Simulation summary

Calculations on γ-InSe (R3m) doped with As on 3.12% of the Se sites (5.3×10²⁰ cm⁻³) (bulk, supercell with neutral dopants, site next to 3 In in the lower (−z) half-layer, fixed undoped r2SCAN+rVV10 lattice, Wyckoff site symmetry 3m, spin-orbit coupling omitted) with TASK on r2SCAN+rVV10 geometries (remark: the same calculation in HSE06 missed its lab check; another form is close in energy, and other methods may prefer it) yield an optical effective mass along c (undoped host with as many holes in rigid bands) of 0.273 m_e and an optical effective mass perpendicular to c (undoped host with as many holes in rigid bands) of 1.32 m_e.
Calculations on hexagonal InN (P63mc) with Se substituting for 6.25% of the N atoms (2.0×10²¹ cm⁻³) (periodic dopants in charge state q = 0, undoped lattice parameters from r2SCAN, w/o SOC) with HSE06 on r2SCAN geometries (remark: this method missed its lab check) yield an optical effective mass along c (undoped host with as many electrons in rigid bands) of 0.496 m_e and an optical effective mass perpendicular to c (undoped host with as many electrons in rigid bands) of 0.536 m_e.
Calculations on Zn₂SnO₄ (P₄₁₂₂) with Ta at 3.1×10²¹ cm⁻³ on 25% of Sn sites (periodic dopants in charge state q = 0, undoped lattice parameters from r2SCAN, w/o SOC) with LAK on r2SCAN geometries (remark: the same calculation in HSE06 missed its lab check) yield an optical effective mass along c (undoped host with as many electrons in rigid bands) of 0.566 m_e and an optical effective mass perpendicular to c (undoped host with as many electrons in rigid bands) of 0.579 m_e.
With DFT-r2SCAN, we obtain for InAlP₂ in the P-4m2 structure with 6.25% substitution of In by Be (6.8×10²⁰ cm⁻³) (chemically ordered alloy, periodic neutral impurities, r2SCAN lattice of the undoped host, spin-orbit coupling neglected) (remark: the same calculation in HSE06 missed its lab check) an optical effective mass along c (undoped host with as many holes in rigid bands) of 0.747 m_e and an optical effective mass perpendicular to c (undoped host with as many holes in rigid bands) of 0.625 m_e.
With LAK on r2SCAN geometries, we obtain for SnO₂ (P42/mnm) at a substitutional P doping level of 5.7×10²⁰/cm³ (2.08% of Sn positions) (periodic dopants in charge state q = 0, undoped lattice parameters from r2SCAN, w/o SOC) (remark: the same calculation in HSE06 missed its lab check) an optical effective mass along c (undoped host with as many electrons in rigid bands) of 0.309 m_e and an optical effective mass perpendicular to c (undoped host with as many electrons in rigid bands) of 0.376 m_e.
With TASK on r2SCAN geometries, we obtain for cerium-doped α-Ga₂O₃ (R-3c), 6.25% Ga-site substitution, 2.6×10²¹ cm⁻³ (periodic dopants in charge state q = 0, undoped lattice parameters from r2SCAN, w/o SOC) (remark: the same calculation in HSE06 missed its lab check; dopant states pin the Fermi level, so the carrier count is an estimate) an optical effective mass along c (undoped host with as many electrons in rigid bands) of 0.320 m_e and an optical effective mass perpendicular to c (undoped host with as many electrons in rigid bands) of 0.309 m_e.
Calculations on GaAlAs2 (P-4m2) with Mg on 6.25% of the Ga sites (6.8×10²⁰ cm⁻³) (ordered alloy, periodic array of neutral dopants, at the undoped r2SCAN lattice, no spin-orbit coupling) with DFT-r2SCAN (remark: the same calculation in HSE06 missed its lab check) yield an optical effective mass along c (undoped host with as many holes in rigid bands) of 0.482 m_e and an optical effective mass perpendicular to c (undoped host with as many holes in rigid bands) of 0.485 m_e.
Calculations on P-4m2 GaAlAs₂ doped with 1.4×10²¹ cm⁻³ Mg (12.5% of the Al sites) (chemically ordered alloy, periodic neutral impurities, r2SCAN lattice of the undoped host, spin-orbit coupling neglected) with LAK on r2SCAN geometries (remark: the same calculation in HSE06 missed its lab check) yield an optical effective mass along c (undoped host with as many holes in rigid bands) of 0.527 m_e and an optical effective mass perpendicular to c (undoped host with as many holes in rigid bands) of 0.525 m_e.
Calculations on Sb-doped 2H-MoS₂ (P63/mmc) with 2.08% of S sites substituted (7.7×10²⁰ cm⁻³) (layered bulk, periodic dopants (q = 0), undoped r2SCAN+rVV10 cell, w/o SOC) with LAK on r2SCAN+rVV10 geometries (remark: the same calculation in HSE06 missed its lab check) yield an optical effective mass along c (undoped host with as many holes in rigid bands) of 1.05 m_e and an optical effective mass perpendicular to c (undoped host with as many holes in rigid bands) of 0.781 m_e.
Calculations on wurtzite CdSe (P63mc) with In on 6.25% of the Cd sites (1.1×10²¹ cm⁻³) (periodic array of neutral dopants, at the undoped r2SCAN+rVV10 lattice, no spin-orbit coupling) with DFT-r2SCAN (remark: the same calculation in HSE06 missed its lab check) yield an optical effective mass along c (undoped host with as many electrons in rigid bands) of 0.449 m_e and an optical effective mass perpendicular to c (undoped host with as many electrons in rigid bands) of 0.481 m_e.
Calculations on α-Ga2O3 (R-3c) with Hf on 6.25% of the Ga sites (2.6×10²¹ cm⁻³) (periodic array of neutral dopants, at the undoped r2SCAN lattice, no spin-orbit coupling) with LAK on r2SCAN geometries (remark: the same calculation in HSE06 missed its lab check) yield an optical effective mass along c (undoped host with as many electrons in rigid bands) of 0.559 m_e and an optical effective mass perpendicular to c (undoped host with as many electrons in rigid bands) of 0.521 m_e.
Calculations on Si3Ge (P-4m2) with Bi on 1.04% of the Si sites (3.8×10²⁰ cm⁻³) (ordered alloy, periodic array of neutral dopants, site beside 2 Si and 2 Ge, at the undoped r2SCAN lattice, site symmetry mm2, no spin-orbit coupling) with HSE06 on r2SCAN geometries (remark: this method missed its lab check; another form is close in energy, and other methods may prefer it) yield an optical effective mass along c (undoped host with as many electrons in rigid bands) of 0.350 m_e and an optical effective mass perpendicular to c (undoped host with as many electrons in rigid bands) of 0.470 m_e.
Calculations on Re-doped 2H-MoSe₂ (P63/mmc) with 4.17% of Mo sites substituted (6.7×10²⁰ cm⁻³) (layered bulk, periodic dopants (q = 0), undoped r2SCAN+rVV10 cell, w/o SOC) with LAK on r2SCAN+rVV10 geometries (remark: the same calculation in HSE06 missed its lab check) yield an optical effective mass along c (undoped host with as many electrons in rigid bands) of 0.606 m_e and an optical effective mass perpendicular to c (undoped host with as many electrons in rigid bands) of 0.727 m_e.
Calculations on hexagonal wurtzite CdS (P6₃mc) containing 5.5×10²⁰ Al per cm³ on Cd sites, 2.78% of them (periodic doping, neutral charge state, lattice vectors held at pristine r2SCAN+rVV10 values, SOC off) with TASK on r2SCAN geometries (remark: the same calculation in HSE06 missed its lab check) yield an optical effective mass along c (undoped host with as many electrons in rigid bands) of 0.366 m_e and an optical effective mass perpendicular to c (undoped host with as many electrons in rigid bands) of 0.413 m_e.
With HSE06 on r2SCAN geometries, we obtain for heavily doped InGaZnO₄ (R3m) in which 1.4×10²¹ lutetium atoms per cm³ replace 11.1% of the zinc atoms (host crystal with unmixed Ga and Zn layers at its undoped r2SCAN lattice constants, regularly spaced neutral dopants, without spin-orbit effects) (remark: this method missed its lab check) an optical effective mass along c (undoped host with as many electrons in rigid bands) of 0.534 m_e and an optical effective mass perpendicular to c (undoped host with as many electrons in rigid bands) of 0.424 m_e.
Calculations on hexagonal wurtzite CdSe (P6₃mc) containing 2.4×10²⁰ Br per cm³ on Se sites, 1.39% of them (periodic doping, neutral charge state, lattice vectors held at pristine r2SCAN+rVV10 values, SOC off) with TASK on r2SCAN geometries (remark: the same calculation in HSE06 missed its lab check) yield an optical effective mass along c (undoped host with as many electrons in rigid bands) of 0.252 m_e and an optical effective mass perpendicular to c (undoped host with as many electrons in rigid bands) of 0.288 m_e.